First-principles data

zircon-type dysprosium arsenate / TASK / N(E) within ~0.4 eV of EF 0.559 states/eV per atom / spin polarization near the Fermi level -100 % / largest atomic spin magnetic moment 4.813 μB